Simulation summary

| Compound | Space group | System | Functional | Remark | Result |
|---|---|---|---|---|---|
| gas-phase reaction MoI4 → MoI3 + I | - | - | RPBE//PBE0-D3(BJ) | not checked against measurements | reaction enthalpy Δ_rH at T = 298 K 208.4 kJ/mol |
| extra ruthenium atom in amorphous SiOₓ where x = 1.5 | - | q = +2, ensemble mean over amorphous models, lowest-energy site in each | DFT (r2SCAN) | the glass is a bond-switching model | total magnetic moment 0 Bohr magnetons |
| cyclo[CH2CH2CH2CH2CH2CH2] adsorbed on Al-terminated γ-TiAl(110) | - | - | r2SCAN+rVV10//rev-vdW-DF2 | the same calculation in rev-vdW-DF2 missed its lab check; the slab's lower magnetic state isn't used | adsorption energy E_ads (negative = bound) -0.37 eV; formation energy relative to CH4(g) and H2(g) 3.98 eV |
| otherwise H-covered 4H-SiC(0001) | - | reaction CH3* → CH2* + H* (decomposition of an adsorbed fragment; the group's H moves to a surface Si atom that is two bonds from its site) at two neighbouring top atoms (Si-CH3 and bare Si), 0.98 nm² cell | r2SCAN+rVV10 | this method missed its lab check on barriers | E_a 1.36 eV; reverse activation energy 0.82 eV |
| clean Si(001)-2×1 | - | band of the antisymmetric stretch of H bonded to Ge and Si (one mode per cell) at the reacting site after the step Ge2H6(g) → Ge2H5* + H* (at neighbouring atoms of two dimers in one row (bare Si and bare Si)), 2.4 nm² cell | DFT (PBEsol) | the product may have lower forms | harmonic vibrational frequency 1535 cm^-1 |
| CH2CHCCH* dissociation to CHCHCCH* + H* at the (10-11) surface of ruthenium | - | - | r2SCAN+rVV10//rev-vdW-DF2 | not checked against measurements | reaction energy relative to isolated adsorbed species, without coadsorbate interactions -0.52 eV |
| gas-phase dissociation ZnMe(SiH3) → Zn(SiH3) + CH3 | - | - | ωB97M-V//ωB97X-D3(BJ) | not checked against measurements | bond cleavage energy at 0 K 3.05 eV |
| cubic CoSi | P2_13 | (310) face, outer planes as cut: Si/Co/Si/Co at depths of 0.0/0.1/0.4/0.6 Å | RPBE//rev-vdW-DF2 | not checked against measurements | surface energy γ 2.16 J/m² |
| lone lead adatom on suspended monolayer 1H-MoSe2 with one Mo vacancy and its entire first Se coordination shell of six atoms also vacant | - | adsorbed state, 74-atom supercell of the sheet | HSE06+rVV10 on r2SCAN+rVV10 geometries | - | HOMO energy relative to the vacuum level on the atom's side -5.74 eV; lowest unoccupied level relative to vacuum on the atom side -4.91 eV |
| wurtzite AlN with Ca on 25% of the cation sites and Ti on 25% of the cation sites | - | stress-free, one quasi-random Al24Ca12Ti12N48 cell | r2SCAN+rVV10 | - | ε_11^S (static, ⊥ c) 10.98; static dielectric constant along c at fixed strain 13.40 |
| cubic Pt | Fm-3m | A-type step on the (111) surface, obtained from the unreconstructed stepped (557) surface with single-layer steps and 13.6 Å terraces | DFT (PBEsol) | the same calculation in r2SCAN+rVV10 missed its lab check | step formation energy E_step per unit cell along the step 367 meV; step energy per unit length 132.5 meV/Å |
| hydrogenated amorphous SiC with 42 atomic percent hydrogen (simulated as Si40C44H60) | - | reaction Si-CH3 + H2 → Si-H + CH4 of one molecule with one Si-CH3 bond, for cleavage of one typical Si–C bond of length 1.88 Å, Si center bound to 4 C, departing C bound to 3 H and 1 Si, angles at C of 109°, 112° and 113° to the bond | transition-state theory on r2SCAN+rVV10 | not checked against measurements; the glass is a bond-switching model; other bonds change too; no tunnelling or back reaction | decadic logarithm of the kinetic prefactor in s⁻¹ with the zero-point vibrational term at 900 °C 11.5 |
| bare Mo(110) | - | reaction MoCp2H2 → C10H11Mo* + H* (by C-H scission; MoCp2H2 = bis(cyclopentadienyl)dihydridomolybdenum) at a full inhibitor layer of butanethiol (bound by BuSH → C4H9S* + ½ H2; 5.9 per nm²), 1.54 nm² cell | optB88-vdW//r2SCAN+rVV10 | not checked against measurements; a structure isn't fully relaxed; from a constrained structure, not a true saddle; the inhibitors move aside, over an unknown barrier | apparent activation energy relative to the separated reactants 5.00 eV; energy barrier with respect to the adsorbed state 5.53 eV; shift of the transition-state energy by the inhibitor, inhibited less uninhibited surface, each at its best site 7.55 eV |
| InGaZnO4 | P2/m | Hf on In's site next to Zn on Ga's site, Ga and Zn ordered in rows, charge 0, on the In site with 6 O at 2.17 to 2.23 Å, atom: Zn with 5 O at 1.99 to 2.15 Å, part of the defect | r2SCAN ΔSCF | such values missed their lab check, which had only other elements | Zn 2p core-level binding energy shift from the defect-free crystal -0.28 eV; initial-state component of the zinc 2p XPS chemical shift, referenced to the defect-free host -0.30 eV; final-state term of the Zn 2p CLS (referenced to the defect-free bulk) 0.02 eV |
| rutile-phase TiO2 | - | film orientation: (110), strain: 25% of full match to IrO2, space group: P42/mnm, axes: ideal rutile cell with a ≤ b, single domain, temperature: 0 K, fixed strain | DFT-LDA | the same calculation in r2SCAN+rVV10 missed its lab check; functionals disagree on whether it's polar; undoped rutile TiO2 comes out much too soft | lowest principal static k-value 285; second-largest principal static dielectric constant 296; largest principal zero-frequency dielectric constant 1430 |
| ZrO2:Gd (Pca2₁, 6.25% cation-site substitution, 1.56% of O sites vacant for charge balance) | - | uniform switching through the tetragonal structure, (001) film, ε_biax = +3%, one quasirandom Zr30Gd2O63 cell | r2SCAN+rVV10 | the tetragonal structure is no minimum here, so the path may pass by others | mean anion–cation relative displacement 0.445 Å; anion effective charge Z_eff averaged over its displacement -1.85 e |
| gaseous LuMe3 | - | name: trimethyllutetium | ωB97M-V without VV10//ωB97X-D3(BJ) | not checked against measurements | mean electronic polarisability at zero frequency 12.4 Å3 |
| CH2NH(ads) on Mo5Si3(110) with Si termination | - | - | optB88-vdW//rev-vdW-DF2 | the same calculation in rev-vdW-DF2 missed its lab check | adsorption energy E_ads (negative = bound) -2.23 eV; formation energy (gas-phase references: CH4, NH3, H2) 0.12 eV |
| monoclinic HfO2 | P21/c | Mn on Hf's site, charge +1, spin 2, about C1 symmetry, nucleus: Hf with 7 O at 2.04 to 2.22 Å, 3.1 Å from the atom with the most spin | hybrid DFT (HSE06) | hardly checked against measurements for such a metal; the ground state is unsure; the isotropic part lacks core polarization | smallest-magnitude principal value of the ¹⁷⁷Hf hyperfine tensor 5.61 MHz; principal component of A(¹⁷⁷Hf) with the second-largest magnitude 6.01 MHz; ¹⁷⁷Hf A-tensor eigenvalue of largest magnitude 6.96 MHz |
| CCN(ads) → CN(ads) + C(ads) on Rh(211) | - | - | optB88-vdW//rev-vdW-DF2 | not checked against measurements | reaction energy relative to isolated adsorbed species, without coadsorbate interactions -0.97 eV |
| second transition state in the aqueous cleavage of the Si-Si bond of SiH2(OH)-Si(SiH3)(GeH3)2 (a cluster model of SiGe) by water | - | 3 further explicit waters, in pure water, direct path with no adduct; at this point: H transfer | ωB97M-V/SMD//B3LYP-D4 | - | IAO partial charge of the central Si 1.39 e; IAO charge q(Si) of the leaving atom -0.30 e |
| wurtzite GaN | - | interstitial nickel, total magnetic moment 1 μB for q = +1 and 0 μB for q = 0 | DD-r2SCAN | - | (1+/0) level relative to the valence band maximum 2.65 eV; (1+/0) level's depth below the conduction band minimum 1.04 eV |
| gas-phase dissociative ionization e⁻ + GeMe3(SMe) → GeMe2(SMe)⁺ + CH3 + 2 e⁻ | - | - | B2GP-PLYP-D3(BJ)//ωB97X-D3(BJ) | not checked against measurements | 0 K thermochemical limit for the reaction 9.41 eV |
| wurtzite ZnO | P6_3mc | zinc-site iridium | hybrid DFT (HSE06) | spin-orbit coupling matters here, and is left out; less sure for a partly filled d or f shell; the host's gap may be too narrow | (3+/2+) level relative to the valence band maximum 0.73 eV; (3+/2+) level's depth below the conduction band minimum 1.81 eV; (2+/1+) level relative to the valence band maximum 1.53 eV; (2+/1+) level's depth below the conduction band minimum 1.01 eV; (1+/0) level relative to the valence band maximum 2.30 eV; (1+/0) level's depth below the conduction band minimum 0.25 eV |